Simulation summary

The 197Au Mössbauer parameters of Y$_6$AuSe$_3$S$_2$ (C2/m) was studied in r2SCAN, where its QS(Au) equals -0.21 mm/s, its Au-site V$_{zz}$ equals -1.95 ×10²¹ V/m² and its Au-site field-gradient asymmetry parameter equals 0.14. The 197Au Mössbauer parameters of BaAu$_2$Ga$_3$ (P6/mmm) was studied in r2SCAN, where its QS(Au) equals -1.81 mm/s, its Au-site V$_{zz}$ equals -17.0 ×10²¹ V/m² and its Au-site field-gradient asymmetry parameter equals 0.00. Within r2SCAN, CsHg3F9 (P6/mmm) is found to have a Hg-site V$_{zz}$ of -5.88 ×10²¹ V/m² and a Hg-site field-gradient asymmetry parameter of 0.93. Within HSE06+SOC, electrons as charge carriers in BiInS$_2$ (C2/c) is found to have a Seebeck coefficient at 600 K and a carrier concentration of 1e+18 cm⁻³ of -3 μV K⁻¹, a Seebeck coefficient at 600 K and a carrier concentration of 1e+19 cm⁻³ of -3 μV K⁻¹ and a Seebeck coefficient at 600 K and a carrier concentration of 1e+20 cm⁻³ of -2 μV K⁻¹. Within r2SCAN, Y$_5$Ga$_2$Sn (I4/mcm) is found to have an electron population outside the atomic regions per formula unit of 0.19. Within r2SCAN+rVV10 with HSE06 band edges, a V (100) contact to 1L Bi$_2$Te$_3$ (remark: the sheet didn't stay whole; this method failed a lab check: a barrier's change between two contacts, against spectra) is found to have a Φ$_{Bn}$ of -0.634 eV and a Φ$_{Bp}$ of 1.072 eV. Within r2SCAN, K$_6$Si$_2$O$_7$ (P2$_1$/c) (at 300 K) is found to have a median mean free path Λ of thermal energy carriers of 7.0 nm and a median lifetime of heat-carrying phonons of 2.6 ps. Within r2SCAN, Sc$_3$AuAl$_3$Si$_2$ (P-62m) is found to have an Au-site V$_{zz}$ of -6.59 ×10²¹ V/m² and an Au-site field-gradient asymmetry parameter of 0.00. Within r2SCAN with HSE06 band edges, the Ba vacancy ($\mathrm{V_{Ba}}$) in Ba$_2$GeO$_4$ (P2$_1$/c) (site 4e at 0.32 0.66 0.58) is found to have an ε(0/+2) − E$_v$ of 0.40 eV and an E$_c$ − ε(0/+2) of 5.42 eV. Ba$_5$B$_4$O$_{10}$F$_2$ (C2/c) (at 300 K) was studied in r2SCAN, where its upper cut-off frequency enclosing 90% of the integrated spectral thermal conductivity κ(ω) for 100 nm grains equals 164 cm⁻¹. Ti$_3$PtC (Imma) was studied in r2SCAN, where its Pt-site V$_{zz}$ equals -10.4 ×10²¹ V/m² and its Pt-site field-gradient asymmetry parameter equals 0.24. Within r2SCAN, TaCoIr (P63/mmc) is found to have an Ir-site V$_{zz}$ of -13.2 ×10²¹ V/m², an Ir-site field-gradient asymmetry parameter of 0.00, a magnitude of the Ir quadrupole coupling constant of 260 MHz and a highest ν$_{NQR}$(Ir) of 130 MHz. B2 Co5 Cu1 Mg2 (Pbam, no. 55) was studied in r2SCAN+SOC, where its orbital moment μ$_L$ of B for b-axis magnetisation equals 0.001 μB and its μ$_{orb}$ of B (spins ∥ a) equals -0.003 μB. Ni$_3$Pt (I4/mmm) was studied in r2SCAN+SOC, where its MAE/V equals 3.92 MJ/m³, its E$_{MAE}$ equals 0.39 meV per magnetic atom, its μ₀H_K equals 14 T, its hardness parameter κ equals 3.22 and its BH_max limit equals 95 kJ/m³. The 189Os Mössbauer parameters of Eu$_3$Os$_2$O$_{10}$ (C2/m) was studied in r2SCAN, where its Os quadrupole coupling constant equals 19.95 mm/s, its Os-site V$_{zz}$ equals 28.0 ×10²¹ V/m² and its Os-site field-gradient asymmetry parameter equals 0.19. Within r2SCAN, La2Rh2Au (P4/mbm) is found to have a La-site field-gradient asymmetry parameter of 0.73.